CaInF₅ in C2/c, no. 15 was studied in r²SCAN, where its energy offset between the first and second valence bands equals 0.00 eV.
Ta₂NbMn₉ in P1, no. 1 was studied in r²SCAN, where its unscreened plasma frequency equals 1.60 eV, its rms electron group velocity at E_F equals 1.34 ×10⁵ m/s, its electrical resistivity times electron MFP equals 28.1 ×10⁻¹⁶ Ω m², its minimum unscreened plasma frequency equals 1.55 eV, its maximum plasma energy ħω_p equals 1.67 eV and its resistivity scaling figure of merit ρλ for the best axis equals 26.4 ×10⁻¹⁶ Ω m².